DFT results

Within PBEsol+DMFT, hcp Cr (P63/mmc) is found to have a largest lasting moment of a d shell in the paramagnet of 0.344 μB, a largest instantaneous moment of a d shell of 2.023 μB and a mass enhancement of the quasiparticles of 1.365.

Within SCAN+rVV10, MnTe5F (P-1) is found to have a net magnetic moment of 0.58 μB/atom.

Sn2CaSrO6 (P4/mmm) was studied in r2SCAN, where its formation energy equals -2.42 eV/atom.

Sn2Co2Ca (I4/mmm) was studied in PET-OMat-S (machine-learned potential) (remark: without LO-TO splitting), where its highest zone-center phonon frequency equals 242 cm-1.

Within WC, Au8Ge (I4/mmm) (remark: doubtful) is found to have a density of states within about 0.2 eV of the Fermi level of 0.322 states/eV per atom.

Within HSE06, ZnAg2GeTe4 (I-42m) (remark: doubtful) is found to have a calculated band gap of 0.32 eV.

Within OFR2, PbCoNb (P-62m) (remark: doubtful: it includes the strain energy of another functional's geometry) is found to have a formation energy of 0.28 eV/atom.

wurtzite CdTe (P6_3mc) was studied in WC, where its mean electron effective mass equals 0.06 m_e. Experimentally, CdTe (zincblende, F-43m) has an electron mass of 0.096 m_e (298 K).